DFT results

BAs (P-6m2); GFN1-xTB (tight binding); elastic constant C33 23.25 GPa; elastic constant C44 1.67 GPa
Sn2TiHfO8 (P3m1); DFT-PBE (remark: doubtful); mean electron mass 2.70 m_e
Ga2AsSb (Pmc2_1), -2% uniaxial strain along [100]; DFT-PBE; volume 26.5 Å³/atom
In3GaO6 (R-3), R-3 order with 50% unlike pairs; MACE-MPA-0 (machine-learned potential); volume 12.4 Å³/atom
Hf3VCN3 (Amm2); DFT-PBE; volume 11.3 Å³/atom
Mg2GeSiN4 (I-4); GW (G0W0 from PBE); calculated smallest direct gap 4.877 eV
rock-salt LaSb (Fm-3m), -1% biaxial strain in the (001) plane; DFT-PBEsol (remark: doubtful); density of states within about 0.2 eV of the Fermi level 0.156 states/eV per atom
MoTiSi2 (Pmm2), -1.5% biaxial strain in the (001) plane; DFT (LDA); volume 13.9 Å³/atom
LaNaS2 (I4_1/amd), started as I41/amd; DFT-PBEsol; energy of formation -1.86 eV/atom
Ag3TlSe2 (C2/m), -2.4% biaxial strain in the (001) plane, other dimensions held; DFT-r2SCAN; energy relative to the unstrained cell 8.731 meV/atom; mean in-plane stress, positive in tension -2.542 GPa
Ti2Pt2GeSi (P-4m2), +1.5% biaxial strain in the (001) plane; PW91; energy relative to the unstrained cell 4.376 meV/atom; mean in-plane stress, positive in tension 2.729 GPa
Ga4Sb3As (Cm); DFT-PBE; density 5.249 g/cm³; mean distance to the nearest neighbour 2.598 Å; lattice constant a 16.01 Å; lattice constant b 4.311 Å; lattice constant c 7.445 Å; β of the conventional cell 117.7 °
AlGa2BN4 (Cm); MACE-MPA-0 (machine-learned potential); lowest optical phonon at the zone centre (negative if imaginary) -216.2 cm⁻¹
rhombohedral TiBaO3; DFT-PBE; energy of formation -3.07 eV/atom; vs experiment: TiBaO3 (P4mm): formation enthalpy = -1659.8 kJ/mol (298 K)
SnCdMg2S4 (Pmm2); vdW-DF; volume 28.1 Å³/atom
Rb2NaFeF6 (Fm-3m); BLYP; lowest optical phonon at the zone centre (negative if imaginary) 49.33 cm⁻¹
TiWCSi (R3m); DFT (LDA); density of states within about 0.2 eV of the Fermi level 0.722 states/eV per atom; mean Fermi velocity 3.778 10⁵ m/s
PtOS (P3m1); DFT-PBEsol (remark: doubtful: it includes the strain energy of another functional's geometry); energy of formation -0.44 eV/atom
NbMo3C2N2 (P3m1), +3.6% biaxial strain in the (0001) plane; DFT-r2SCAN; strain normal to the (0001) plane -1.779 %
InGa3Al2N6 (Cm), +2% uniaxial strain along [010], other dimensions held; DFT-r2SCAN; calculated band gap 2.20 eV
B2 ZnNi; DFT-PBEsol; energy of formation -0.25 eV/atom
CuNb (R-3m); DFT-PBEsol; density 8.741 g/cm³; mean distance to the nearest neighbour 2.719 Å; lattice constant a 2.719 Å; lattice constant c 13.92 Å; mean distance from the Nb site to its 12 nearest neighbours 2.761 Å
Fe3CoB4 (Pm), +1% uniaxial strain along [001]; DFT-r2SCAN; density of states within about 0.2 eV of the Fermi level 0.573 states/eV per atom; spin polarisation near the Fermi level -29.35 %; largest spin moment on one atom 2.096 μB; energy relative to the unstrained cell 0.691 meV/atom; uniaxial stress, positive in tension 2.953 GPa
Mn3TeO6 (R-3), -2% biaxial strain in the (0001) plane; DFT-PBE (remark: not the ground state); net moment 1.50 μB/atom